{"compound": "bare Si(100), with buckled dimers (p(2×2)) versus amorphous Al2O3 with 7.2 OH per nm²", "system": "initial uptake of methylsilane with no inhibitor, precursor at 10 Pa", "method": "transition-state theory on rev-vdW-DF2//r2SCAN+rVV10 (no better than guessing on published processes)", "remark": "this method missed its lab check on sticking probabilities; first steps on ideal surfaces, not a film's selectivity; one patch of a glass that a learned potential made; the slab has a lower form; this approach missed its lab check on selectivity; uptake on Al2O3 may be too high; uptake on bare Si may be too low", "log₁₀ of the uptake rate on bare Si relative to that on Al2O3 (T = 400 °C)": 5.3, "log₁₀ of the uptake rate on bare Si relative to that on Al2O3 (T = 500 °C)": 4.4}
{"compound": "Hf0.5Zr0.5O2:Sc (6.25 cat%) in the monoclinic P21/c phase with compensating V_O on 1.56% of sites", "system": "in-plane lattice fixed to the polar phase's (001) plane at -2% biaxial strain, most stable orientation of this phase, one Hf15Zr15Sc2O63 special quasirandom structure", "method": "DFT (PBEsol)", "remark": "not checked against measurements", "theoretical energy band gap (counting any defect levels) [eV]": 3.60}
{"compound": "dissociative electron attachment to gas-phase CBrI2 yielding CI2⁻ + Br", "method": "B2GP-PLYP-D3(BJ)//ωB97X-D3(BJ)", "remark": "not checked against measurements", "0 K thermochemical limit for the reaction [eV]": 0.31}
{"compound": "zircon (ZrSiO4)", "system": "point defect Al_Si, charge state -1", "method": "r2SCAN meta-GGA", "remark": "such values missed their lab check, which had only other elements", "initial-state E_B(defective) − E_B(pristine) for Zr 3d, averaged over 2 atoms 3.0 Å from the defect center [eV]": -0.47, "initial-state E_B(defective) − E_B(pristine) for Zr 3d, averaged over 2 atoms 3.6 Å from the defect center [eV]": -0.47}
{"compound": "aqueous cleavage of the Si-O bond of Si(OH)3-OSO2OH (a cluster model of SiO2 in sulfuric acid) by water", "system": "associative reaction in pure water with 3 more waters included explicitly, alternative to the lowest route found", "method": "r2SCAN-D4/SMD//B3LYP-D4", "remark": "this method missed its lab check", "Gibbs energy of activation at 25 °C taken as the largest increase from the reactants or any preceding minimum [kJ/mol]": 45.0}
{"compound": "reaction Al(C2H5)* + H* → Al* + C2H6* on Al-terminated γ-TiAl(110)", "method": "harmonic transition-state theory on rev-vdW-DF2", "remark": "this method missed its lab check on barriers", "200 °C forward rate constant per site at unit coverages, log10(k/s⁻¹)": -9.3, "300 °C forward rate constant per site at unit coverages, log10(k/s⁻¹)": -5.3, "400 °C forward rate constant per site at unit coverages, log10(k/s⁻¹)": -2.6, "300 °C reverse rate constant per site at unit coverages, log10(k/s⁻¹)": 1.6}
{"compound": "amorphous form of Ga2O3", "system": "O atom (neighbours Ga at 1.84 Å (which has 4 O), Ga at 1.87 Å (4 O), Ga at 2.08 Å (5 O); 3.33 Å from the defect) at an O vacancy (charge +2; the missing O was bonded to 3 Ga; nearest metals Ga at 2.2 Å, Ga at 2.3 Å, Ga at 2.7 Å, Ga at 3.3 Å and Ga at 3.8 Å)", "method": "HSE06 ΔSCF on r2SCAN geometries", "remark": "not checked against measurements; a learned potential made the glass; without the cell's charged background, about 0.2 eV higher per unit of positive charge", "ΔBE(O 1s) relative to the O mean in the defect-free film [eV]": 0.23}
{"compound": "aqueous cleavage of the Ge-O bond of Ge(OH)3-OSiH3 (a cluster model of SiGe's oxide) by HF2⁻ with NH4⁺", "system": "associative reaction path, 1 M etchant as a preformed complex, 3 added explicit waters", "method": "ωB97M-V/C-PCM//B3LYP-D4", "remark": "this method missed its lab check; the vibrations don't confirm a saddle", "Gibbs energy ΔG of the Ge–O bond-breaking transition state TS3 at 25 °C referenced to infinitely separated reactants [kJ/mol]": 27.7}
{"compound": "zirconium trialuminide (Al3Zr)", "space_group": "Pm-3m, cubic", "system": "0.2 at.% Al-rich", "method": "r2SCAN + transition-state theory with r2SCAN vibrations", "remark": "this method missed its lab check on diffusion in compounds; a lower path may exist", "diffusion activation energy Q of Zr for net transport, not tracer diffusion, at 300 °C [eV]": 3.38, "log10 D_Zr (cm²/s) at 100 °C, net transport, not tracer": -46.4, "log10 D_Zr (cm²/s) at 300 °C, net transport, not tracer": -30.5, "log10 D_Zr (cm²/s) at 400 °C, net transport, not tracer": -26.1, "pre-exponential term D_0 of Zr diffusion (net transport, not tracer) [cm²/s]": 0.2, "ΔV* for Zr diffusion (net transport, not tracer) [atomic volumes]": 1.38}
{"compound": "a-HfO2 with an OH site density of 6.7 sites/nm²", "system": "reaction O-[C3H9Si]* + Hf(MeCp)2Me2 → O-Hf(MeCp)2Me* + [C3H9Si]Me (Hf(MeCp)2Me2 = dimethylbis(methylcyclopentadienyl)hafnium) at a full inhibitor layer of (dimethylamino)trimethylsilane (bound by SiMe3(NMe2) + H* → SiC3H9* + C2H7N; 2.5 per nm²), less one molecule per cell,, 1.19 nm² surface unit cell", "method": "r2SCAN+rVV10", "remark": "an unconfirmed saddle; one patch of a glass that a learned potential made", "TS bond length of the reacting Si–C pair [Å]": 2.45, "TS bond length of the reacting Hf–O pair [Å]": 2.37, "TS bond length of the reacting Si–O pair [Å]": 1.75, "TS bond length of the reacting Hf–C pair [Å]": 2.42}
{"compound": "loss of one H atom from adsorbed CH3NH to the Ni/Si-terminated NiSi(111) surface, leaving CH3N* and H*", "method": "rev-vdW-DF2", "remark": "not checked against measurements", "reaction energy with each species adsorbed separately [eV]": -0.30}
{"compound": "a-InGaZnO4 model prepared by cooling at 270 K/ps", "system": "Ga atom (bonded to 5 O; 2.93 Å from the defect) at interstitial H (charge -1; as H on metal; nearest metals Zn at 1.6 Å, In at 2.1 Å, Ga at 2.3 Å, Ga at 2.9 Å and Ga at 3.0 Å)", "method": "HSE06 on r2SCAN geometries", "remark": "such values missed their lab check; a learned potential made the glass; usually not the lowest form at this charge", "⁷¹Ga quadrupolar coupling constant C_Q [MHz]": 19.3}
{"compound": "pair of neutral C and Ba atoms in vacuum", "system": "lowest-energy state found, classical scattering from the repulsive branch, as a function of c.m. collision energy", "method": "scalar-relativistic ωB97M-V", "remark": "not checked against measurements", "MTCS at 100 eV [Å²]": 3.02, "MTCS at 300 eV [Å²]": 1.73, "MTCS at 1000 eV [Å²]": 0.809, "MTCS at 3000 eV [Å²]": 0.352}
{"compound": "gaseous La(iPr-fmd)2⁺", "system": "singlet, cation of: bis(N,N'-diisopropylformamidinato)lanthanum", "method": "ωB97X-D3(BJ)", "Hirshfeld charge of the lanthanum atom [e]": 1.06, "Hirshfeld charge on each N,N'-diisopropylformamidinato ligand [e]": -0.03}
{"compound": "gas-phase negative ion formation via e⁻ + YCl3(AsH3) → YCl2(AsH3) + Cl⁻", "method": "B2GP-PLYP-D3(BJ)//ωB97X-D3(BJ)", "remark": "not checked against measurements", "0 K thermochemical limit for the reaction [eV]": 2.23}
{"compound": "180° polarization domain wall on the (010) plane of orthorhombic ZrO2 (space group No. 29, Pca2_1)", "system": "with the tetragonal pattern reversed and the polar layers shifted by half a cell", "method": "r2SCAN meta-GGA", "remark": "not checked against measurements", "domain wall formation energy (DWE) [mJ/m²]": 237.9, "barrier for rigid one-step wall motion, O staying in its cation tetrahedron [mJ/m²]": 449.2, "polarization jump across the domain wall, O kept within its cation tetrahedron [μC/cm2]": 103.1}
{"compound": "bare Rh(111)", "system": "surface Rh atom (bonded to 9 Rh, and to C and Ga of the adsorbate; 0.2 Å above the adsorbate-free surface's top heavy atom) beside reacted GaMe3 (split into CH3Ga (on Rh) and 2 × CH3 (on Rh)), coverage 1.01 per nm²", "method": "RPBE ΔSCF on r2SCAN+rVV10 geometries", "remark": "its lab check passed, but had no case like this; other products may be lower", "Rh 3d5/2 BE (vs. E_F, one-point calibration to experiment) [eV]": 307.09, "ΔE_B(Rh 3d5/2) relative to the substrate line [eV]": -0.13}
{"compound": "reaction Me-amd* → CH3NC(CH3)NCH2* + H* on Al-terminated RuAl(100)", "system": "Me-amd: N,N'-dimethylacetamidinate", "method": "harmonic transition-state theory on RPBE//rev-vdW-DF2", "log10 of the rate constant of the forward reaction in s⁻¹ at 200 °C": -4.6, "log10 of the rate constant of the forward reaction in s⁻¹ at 300 °C": -1.6, "log10 of the rate constant of the forward reaction in s⁻¹ at 400 °C": 0.5, "300 °C reverse rate constant per site at unit coverages, log10(k/s⁻¹)": 2.0}
{"compound": "zincblende GeSi", "system": "point defect Ni_Ge, ordered host, defect in charge state 0", "method": "r2SCAN + T-matrix", "remark": "not checked against measurements; rough, as its electronic state depends on the k-points; the real, disordered material conducts heat much less well", "resonant frequency of phonon–defect scattering [THz]": 1.1}
{"compound": "pristine Ru(0001)", "system": "reaction CF3C2H4SH → C3H4F3S* + H* (by C-H scission), 1.01 nm² surface unit cell", "method": "rev-vdW-DF2//r2SCAN+rVV10", "remark": "r2SCAN+rVV10 missed its lab check on barriers", "activation barrier from the adsorbed state [eV]": 0.59, "E_TS relative to the separated reactants [eV]": -1.07}
{"compound": "dinickel silicide (Ni2Si)", "space_group": "Pnma, orthorhombic", "system": "point defect H_i, H at its most stable position, relative to H2 gas", "method": "r2SCAN+rVV10 on rescaled r2SCAN geometries", "remark": "not checked against measurements", "E_sol (no ZPE) [eV]": 0.95, "energy of dissolution (r2SCAN ZPVE included) [eV]": 0.96}
{"compound": "an adlayer of atomic F on Al/Ni-terminated NiAl(110)", "system": "0.94 nm² cell", "method": "r2SCAN+rVV10//rev-vdW-DF2", "remark": "not checked against measurements; the surface itself rearranges; at best metastable in rev-vdW-DF2; may be far too high, as forms that rebuild the surface were set aside", "adsorbate formation energy averaged over the layer, 16.0 nm⁻², with the chemical potential set by F2(g) [eV]": -4.01}
{"compound": "pair of neutral Ti and Pb atoms in vacuum", "system": "head-on impact, CM-frame energies, lowest electronic state obtained", "method": "scalar-relativistic CCSD(T)", "remark": "not checked against measurements; lacks spin-orbit coupling, which matters here", "r_min(E = 1 eV) [Å]": 2.136, "r_min(E = 3 eV) [Å]": 1.954, "r_min(E = 30 eV) [Å]": 1.472, "r_min(E = 100 eV) [Å]": 1.164}
{"compound": "dissociation of adsorbed SiCl3N(CH3)2 into SiCl2N(CH3)2* and Cl* on Si-terminated t-WSi2(112) (tetragonal)", "method": "optB88-vdW//rev-vdW-DF2", "remark": "the same calculation in rev-vdW-DF2 missed its lab check", "barrier height from the adsorbed reactant to the transition state [eV]": 0.70, "saddle-point energy with respect to the gaseous reactant [eV]": -0.35}
{"compound": "aqueous cleavage of the Hf-O bond of Hf(OH)3-OAl(OH)2(H2O) (a cluster model of doped or mixed HfO2) by H3PO4", "system": "alternative path (not the lowest found) with the incoming ligand adding to the metal first, 3 extra explicit waters, 1 M etchant", "method": "ωB97M-V/SMD//B3LYP-D4", "remark": "this method missed its lab check; the metal has fewer neighbors than in many solids, so may react far more easily than its film; the metal may hold too few waters; ωB97M-V's barriers on metals are below measured ones; forms with a further bridge, which can be much lower, were left out", "Gibbs energy of activation at 25 °C taken as the largest increase from the reactants or any preceding minimum [kJ/mol]": 66.2}
{"compound": "Hf0.5Zr0.5O2:Ga (12.5 cat%) in the monoclinic P21/c phase with compensating V_O on 3.12% of sites", "system": "in-plane lattice fixed to the polar phase's (001) plane at -2% biaxial strain, most stable orientation of this phase, one Hf14Zr14Ga4O62 special quasirandom structure", "method": "r2SCAN+rVV10", "⟨Z*⟩ of Ga [e]": 3.49, "⟨Z*⟩ of Hf [e]": 5.11, "⟨Z*⟩ of Zr [e]": 5.17, "⟨Z*⟩ of O [e]": -2.55}
{"compound": "the Σ3 (112)[1-10] symmetric tilt grain boundary in rock-salt ZrN", "method": "r2SCAN meta-GGA", "r_max of interstitial sites (site centre to nearest nucleus) [Å]": 2.07}
{"compound": "reaction CF3I⁺(g) → CF3(g) + I⁺(g)", "method": "ωB97M-V//ωB97X-D3(BJ)", "remark": "not checked against measurements", "dissociation energy at 0 K [eV]": 2.45}
{"compound": "an O vacancy near the interface of amorphous HfO2 on amorphous In2O3", "system": "3.0 Å into the amorphous HfO2 from interface 2, at a site bonded to 3 Hf", "method": "TASK", "remark": "one site in one model; shallow levels aren't counted; a lower structure may be missing", "stable defect charge from VBM to CBM of amorphous In2O3 [e]": 2}
{"compound": "rutile TiO2 with 1 Ti replaced by Si in a supercell of 8 formula units", "system": "single-domain (001) film, 0% epitaxial strain, C2/m phase, parent rutile axes a ≤ b, T = 0 K, fixed strain", "method": "r2SCAN+rVV10 with PBEsol's Born charges and ε∞", "remark": "this method missed its lab check; undoped rutile TiO2 comes out much too soft", "average static dielectric constant": 96.2, "out-of-plane static κ": 118, "ε_s along a": 85.1, "static dielectric constant along b": 85.1, "static permittivity ε_c": 118}
{"compound": "aqueous cleavage of the Hf-O bond of Hf(OH)3-OZr(OH)3 (a cluster model of doped or mixed HfO2) by H3PO4", "system": "3 additional explicit H₂O, etchant at 1 mol L⁻¹, path starting with binding of the new group at the metal center", "method": "ωB97M-V/SMD//B3LYP-D4", "remark": "this method missed its lab check; includes the metal's uptake of water; the metal may hold too few waters; forms with a further bridge, which can be much lower, were left out", "Gibbs free energy of the reactant complex relative to the separated reactants at 25 °C [kJ/mol]": -61.1, "Gibbs energy of activation Δ‡G for TS1 measured from the isolated reactants (formation of the Hf-O bond, 25 °C) [kJ/mol]": -59.4, "ΔG(INT1) at 25 °C relative to separated reactants (scissile bond intact, incoming non-water ligand coordinated to the metal) [kJ/mol]": -122.6, "TS2 free energy referenced to the free reactants (H-transfer step, T = 25 °C) [kJ/mol]": -98.6, "Gibbs free energy change at 25 °C from the separated reactants to the second intermediate, with the bond intact and a new non-water ligand on the metal center [kJ/mol]": -127.7, "Gibbs free energy of TS3 (Hf-O bond formation) relative to the separated reactants at 25 °C [kJ/mol]": -117.9}
{"compound": "carbon (C)", "space_group": "Fd-3m, cubic", "system": "constant hydrostatic P = −2 GPa, tension ∥ [100], other σ_ij relaxed, σ and ε referenced to the state under P alone", "method": "r2SCAN meta-GGA", "remark": "on a k-mesh that may miss the band edges", "theoretical energy gap E_g at tensile strain ε = 12.5% [eV]": 2.59, "theoretical energy gap E_g at tensile strain ε = 15% [eV]": 2.31, "theoretical energy gap E_g at tensile strain ε = 17.5% [eV]": 2.05, "theoretical energy gap E_g at tensile strain ε = 20% [eV]": 1.81, "theoretical energy gap E_g at tensile strain ε = 22.5% [eV]": 1.58, "theoretical energy gap E_g at tensile strain ε = 25% [eV]": 1.37}